Calculated properties

r2SCAN+rVV10 predicts that wurtzite ZnO alloyed with Be at 8.33% of the cation sites ((0001) film, equibiaxial strain -2%, one SQS realization, cell contents Zn44Be4O48) (remark: not checked against measurements) has a longitudinal acoustic velocity along c (open circuit) of 7.06 km/s.
r2SCAN+rVV10 predicts that a Se vacancy near the interface of h-BN on monolayer WSe2 (1.6 Å into the monolayer WSe2 from interface 2, at a site bonded to 3 W) (remark: one site in one model; includes a wider rearrangement of the stack; not converged with the cell's size; the same calculation in HSE06 missed its lab check) has an effective Hubbard correlation energy U of the defect at charge -1 of 0.68 eV.
binary-encounter-Bethe (BEB) theory on Hartree-Fock orbitals with an ωB97M-V threshold predicts that gaseous GeMe(OMe) (name: methoxo(methyl)germanium) (remark: not checked against measurements) has a total ionization cross section at an incident electron energy of 10 eV of 0.331 Å², a total ionization cross section at an incident electron energy of 12 eV of 0.799 Å², a total ionization cross section at an incident electron energy of 15 eV of 1.81 Å², a total ionization cross section at an incident electron energy of 20 eV of 4.14 Å², a total ionization cross section at an incident electron energy of 30 eV of 7.54 Å² and a total ionization cross section at an incident electron energy of 50 eV of 10.2 Å².
LAK on r2SCAN geometries gives an O atom (bonded to 3 In and 1 Zn; 2.54 Å from the defect) at an O vacancy holding two H (charge 0; as one H on metal and a hydroxyl; the missing O was bonded to 3 In; nearest metals In at 2.0 Å, In at 2.1 Å, In at 2.3 Å, Zn at 3.0 Å and Zn at 3.2 Å) in amorphous InGaZnO4 (remark: such values missed their lab check; a learned potential made the glass; it may ionize in a larger cell; includes a lasting rearrangement of the glass) a ¹⁷O QCC (C_Q) of 1.84 MHz.
PBEsol gives a single Mo adatom on the Ta(110) surface whose outermost layer is one-quarter Cr (remark: the added element's arrangement is assumed) an adatom–Cr bond length (shortest) at the most stable site of 2.14 Å, a height h at the preferred adsorption site, above the top atom of the clean surface of 1.50 Å, a Bader charge q in the most favorable site of -0.40 e and a magnitude of the Hirshfeld atomic spin population N↑ − N↓ of the adatom at the minimum-energy site of 0.02 Bohr magnetons.
r2SCAN with half a core hole gives an O atom (neighbours In at 2.04 Å (which has 4 O), In at 2.06 Å (5 O), In at 2.09 Å (5 O); 2.54 Å from the defect) at an O vacancy (charge 0; the missing O was bonded to 2 In and 1 Ga; nearest metals Ga at 1.6 Å, In at 2.2 Å, In at 2.6 Å, Ga at 3.0 Å and In at 3.6 Å) in a-InGaO (In:Ga = 3:1) (1 eV smearing, energy calibration from the experimental ZnO peak position) (remark: such values missed their lab check; a learned potential made the glass) an onset energy of the oxygen K-edge NEXAFS spectrum at the 0.25 Mb level of 531.09 eV, an O K-edge XAS centroid (528–548 eV) of 538.31 eV, an O K-edge XAS peak position (1st of 2 peaks) of 533.7 eV and a photon energy of O K-edge absorption peak 2 of 2 of 542.0 eV.
ωB97X-D3(BJ) predicts that gaseous Ru(dmbd)(CO) (name: carbonyl(2,3-dimethylbutadiene)ruthenium) has a shortest Ru–C bond length (central atom to ligand) of 1.870 Å, a maximum Ru–C distance (central atom to ligand) of 2.170 Å and a C-Ru-dmbd angle of 125 degrees.
rev-vdW-DF2 gives AlH2(ads) → AlH(ads) + H(ads) on the Ru(0001) surface a d_TS(Al-H), breaking bond of 2.44 Å, an abs(ν_imag) at the TS, rigid slab of 443 cm-1, a net Bader charge of the adsorbate at the transition state of 0.86 e and a zero-point vibrational energy correction to the forward reaction barrier of -0.06 eV.